First-principles data

AuInTe2 (space group I-42m, #121) / r2SCAN+rVV10 / shear elastic modulus 9 GPa / Young's modulus E 24 GPa